First-principles data

crystal & case & method & remark & result \\
\hline
methylated amorphous SiO2 (a model of SiOCH), with 2.8 Si-CH3 and 1.4 OH per nm², carrying the product of O-H* + CoCp2 → O-Co(C5H5)* + CpH & reaction Co(C5H5)* + H2 → CoH(C5H5)* + H* (with that H on an atom that held the fragment), 1.45 nm² cell & ωB97M-V//r2SCAN+rVV10 & not checked against measurements; one patch of a glass that a learned potential made; the precursor's own reaction is doubtful; the slab may have a lower form & E(adsorbed products) − E(separated reactants), with the surface annealed 0.57 eV \\
amorphous HfO2 surface with an OH density of 6.7 nm⁻² & reaction O-H* + HfCp(OMe)3 → O-Hf(C5H5)(OMe)2* + MeOH (HfCp(OMe)3 = (cyclopentadienyl)trimethoxohafnium) at a full inhibitor layer of acetic acid (bound by AcOH + OH* → C2H3O2* + H2O; 6.7 per nm²), less one molecule per cell,, 1.19 nm² cell & HSE06-D3(BJ)//r2SCAN+rVV10 & not checked against measurements; a spectator ligand has slipped on or left its metal; one patch of a glass that a learned potential made; other bonds change too & reaction energy from the separated reactants to the adsorbed products -0.36 eV \\
bare TiN(100) & reaction MoO2(acac)2 → C10H13MoO6* + H* (by C-H scission, on the surface's metal atoms; MoO2(acac)2 = bis(acetylacetonato)dioxomolybdenum) at a full inhibitor layer of aniline (bound by aniline → C6H6N* + ½ H2; 4.5 per nm²), less one molecule per cell,, 1.78 nm² cell & rev-vdW-DF2//r2SCAN+rVV10 & not checked against measurements; other bonds change too & reaction energy from the separated reactants to the adsorbed products 0.03 eV \\
clean tungsten (110) surface & reaction CH3S* + H2O → MeSH + OH* at a full inhibitor layer of methanethiol (bound by MeSH → CH3S* + ½ H2; 8.1 per nm²), 1.48 nm² cell & rev-vdW-DF2//r2SCAN+rVV10 & r2SCAN+rVV10 missed its lab check on layers' densities and losses & ΔE, separated reactants → separated products, annealed surface 0.55 eV \\
bare Cu(100) & reaction MoCl5 → MoCl4* + Cl* at a full inhibitor layer of butanethiol (bound by BuSH → C4H9S* + ½ H2; 5.9 per nm²), less one molecule per cell,, 1.01 nm² cell & optB88-vdW//r2SCAN+rVV10 & not checked against measurements; includes a rearrangement of the surface; the inhibitors move aside, over an unknown barrier; the reference layer relaxed to a lower form & reaction energy from the separated reactants to the adsorbed products -2.13 eV \\
Si(100)-(2×1) with two H per dimer, one on each dimer atom & reaction MoO2(acac)2 → MoO2(acac)* + acac* (opening one of the surface's Si-Si bonds; MoO2(acac)2 = bis(acetylacetonato)dioxomolybdenum), 2.36 nm² cell & rev-vdW-DF2//r2SCAN+rVV10 & not checked against measurements & reaction energy from the separated reactants to the adsorbed products -0.21 eV \\